| crystal | case | method | remark | F character at the bottom of the conduction band [%] | E_c(minority spin) − E_c(majority spin) [eV] |
|---|---|---|---|---|---|
| Te-site-doped 2H-MoTe2 (P63/mmc) with an atomic ratio F/(Te + F) of 2.08% (5.4×10²⁰ cm⁻³) | no SOC, bulk layered, periodic neutral dopants at the undoped r2SCAN+rVV10 lattice constants, m site | LAK on r²SCAN+rVV10 geometries | not checked against measurements; another form is close in energy, and other methods may prefer it | 0.6 | -0.002 |